First-principles data

transition-state theory on RPBE//r2SCAN+rVV10 predicts that the etch step (*Si)2(*SiCl)Si• + NF3(g) → (*Si)2(*SiCl)SiF + NF2(g) (the dangling bond taking F from NF3) on Si(100)(2×1) with two Cl atoms per dimer (one on each Si) (1.18 nm² surface cell) (remark: r2SCAN+rVV10 missed its lab check on barriers; semilocal DFT tends to lower or remove radicals' barriers) has a log10(r/s⁻¹) for barrier crossing per vacant site from the gas at 1 Torr and 25 °C of -0.7, a log10(r/s⁻¹) for barrier crossing per vacant site from the gas at 1 Torr and 250 °C of 0.8 and a log10(r/s⁻¹) for barrier crossing per vacant site from the gas at 1 Torr and 600 °C of 1.9. transition-state theory on r2SCAN+rVV10 predicts that the reaction O-ZrCl3* + H → O-ZrCl2* + HCl (ligand's removal by a hydrogen atom; following O-H* + ZrCl4 → O-ZrCl3* + HCl; the grafted Zr is bonded to one O and one OH of the surface) on α-cristobalite SiO2(101) at a hydroxyl coverage of 4.9 nm⁻² (one OH per silanol Si) (1.63 nm² supercell) (remark: not checked against measurements; the products lie above the transition state) has a log10(r/s⁻¹) per free site from the gas at 1 Torr and 100 °C of 3.4, a log10(r/s⁻¹) per free site from the gas at 1 Torr and 200 °C of 3.8, a log10(r/s⁻¹) per free site from the gas at 1 Torr and 300 °C of 4.1 and a log10(r/s⁻¹) per free site from the gas at 1 Torr and 400 °C of 4.3.